crystal, symmetry, system, functional, remark, result, experiment
As1 Cl1 O1, "P2_1/c, #14", -, r2SCAN meta-GGA, -, E_form -1.0 eV atom⁻¹, -
ordered Mg0.5Cd0.5 (1 0 0), "Pmma, #51", -, "learned potential, on a structure that it relaxed and DFT didn't", -, "ΔE_Cl* (MLFF energy and relaxation, not DFT-relaxed) -1.73 eV", -
Ga1 Hg1 In1 S4, "I-4, #82", -, r2SCAN+rVV10, -, theoretical bandgap energy 1.8 eV, Ga1 Hg1 In1 S4 (phase not stated): band gap = 2.3 eV (hexagonal)
Eu1 Fe2 P2, "I4/mmm, #139", -, r2SCAN meta-GGA, -, E_form -0.8 eV atom⁻¹, -
Hg4 Li1 Po5 (1 0 1), "I-4, #82", -, r2SCAN+rVV10, -, surface energy γ 0.2 J/m^2, -
"2H-SiC (thickness 10 µm, doping 7e15 cm⁻³)", -, -, VASP (PBE), an upper limit, log10 of the tunneling current at the breakdown voltage -20 A/cm², -
Ca2 Pd1 Pt1, "Fm-3m, #225", -, r2SCAN meta-GGA, -, net magnetization 0.0 μB per atom, -
Hf1 N4 Ti1 Zn2, "Pmc2_1, #26", -, HSE06+D3, -, theoretical bandgap energy 2.5 eV, -
"neutral VV center in 3C-SiC with three Sn cap atoms under (+2, +2, +2)% strain", -, -, ΔSCF r2SCAN with Berry-phase dipoles, -, z-axis Stark dipole moment -4.35 D, -
Pt1 Th1 (0 1 0), "Cmcm, #63", -, RPBE, -, Ead of C using RPBE 2.43 eV, -
Ca3BiBr3, Pm-3m, -, r2SCAN+rVV10, -, E_form -1.9 eV atom⁻¹, -
Bi1 La1 Sr1 Te1, "P4/mmm, #123", face: (0 0 1), "a learned potential, on slabs that it relaxed and DFT didn't", -, "average surface energy of the equilibrium crystal shape from slabs relaxed with a machine-learned potential rather than DFT 0.52 J/m^2; Wulff area fraction of the main facet family from slabs relaxed with a machine-learning potential but not with DFT 65 %; Wulff shape flatness (MLIP-relaxed slabs, no DFT relaxation) 1.1; elongation of the Wulff construction from slabs optimized with a machine learning interatomic potential but not with DFT 1; sphericity Ψ of the Wulff construction from slabs optimized with a machine-learned interatomic potential and not with DFT 0.81; area fraction of {001} facets in the Wulff shape (MLIP-relaxed slabs, no DFT relaxation) 35 %", -